DFT results

| Formula | Symmetry | System | Functional | Remark | Result |
|---|---|---|---|---|---|
| Pb4SSeTe2 | C2 | - | DFT-PBEsol | - | volume 30.4 Å³ per atom |
| zinc-blende mercuric sulfide | - | - | DFT (LDA) | doubtful: it includes the strain energy of another functional's geometry | energy relative to the P3221 structure -12.63 meV/atom |
| Fe$_5$IrSi$_2$ | P$\bar{4}$m2, tetragonal | - | vdW-DF-cx | - | net moment 1.17 μB per atom |
| AsO$_6$PtTl | P312, trigonal | - | MACE-MPA-0 (machine-learned potential) | - | shear modulus (Hill average) 45.92 GPa; Young's modulus (Hill average) 119.7 GPa; elastic constant C11 236.9 GPa; elastic constant C12 106.3 GPa; elastic constant C13 55.24 GPa; elastic constant C33 105.2 GPa |
| NiPtCuAl3 | Pmm2 | at 7.5 GPa | DFT-r2SCAN | - | density of states within about 0.2 eV of the Fermi level 0.392 states/eV per atom |
| Co$_3$Ni$_5$Sn$_4$ | P3m1, trigonal | - | DFT-PBEsol | doubtful | net moment 0.08 μB per atom |
| LiNaS$_2$Zn | P3m1, trigonal | - | DFT-PBEsol | - | hole mass (harmonic mean over directions) 0.691 m_e |
| Al$_3$Ga$_2$InP$_6$ | R3, rhombohedral | - | DFT-r2SCAN | - | elastic constant C13 39.51 GPa; elastic constant C33 181.6 GPa; elastic constant C44 40.43 GPa; Poisson's ratio (Hill average) 0.259; Vickers hardness (empirical estimate) 7.457 GPa; longitudinal speed of sound in a polycrystal 6.674 km/s |